Calculated properties

| compound | space group | theory | calculated energy gap [eV] |
|---|---|---|---|
| KAgBr₂ | P-3m1 | PBEsol | 2.12 |